First-principles data

- Ti4WMo3C4 (No. 160): PBEsol density of states within about 0.4 eV of the Fermi level 0.722 states/eV per atom
- Ta10CoCu (C2/m): HSE06 density of states within about 0.4 eV of the Fermi level 0.535 states/eV per atom, spin polarisation near the Fermi level 1.57 %, largest spin moment on one atom 1.824 μB, energy of mixing from Ta5Cu and Ta5Co in the Cmmm structure -5.527 meV/atom